{"formula": "Lu5Se4S", "sg": "I4/mmm", "case": "-1% biaxial strain in the (001) plane", "xc": "PET-MAD-S 1.6 (machine-learned potential)", "average volume per atom [Å³/atom]": 21.3}
{"formula": "Nb2V2Cr6CoNi", "sg": "P2/m", "xc": "r²SCAN", "average volume per atom [Å³/atom]": 12.7}
{"formula": "LuFe2", "sg": "Fd-3m", "xc": "PET-OMat-S (machine-learned potential)", "average volume per atom [Å³/atom]": 15.1}
{"formula": "Ag2ZnSiSe2Te2", "sg": "C2", "xc": "PET-OMAD-S+D3(BJ) (machine-learned potential)", "average volume per atom [Å³/atom]": 25.2}
{"formula": "Gd2Zn2Cu", "sg": "C2/m", "xc": "HISS", "average volume per atom [Å³/atom]": 21.7}
{"formula": "TaNi6Si", "sg": "P4/mmm", "xc": "r²SCAN", "average volume per atom [Å³/atom]": 11.2}
{"formula": "Nb16CuPt", "sg": "Cmmm", "case": "+1.6% isotropic strain within the (010) plane", "xc": "PET-OMat-S (machine-learned potential)", "average volume per atom [Å³/atom]": 18.0}
{"formula": "ZrAuF6", "sg": "Fm-3m", "xc": "SevenNet-l3i5 (machine-learned potential)", "average volume per atom [Å³/atom]": 20.3}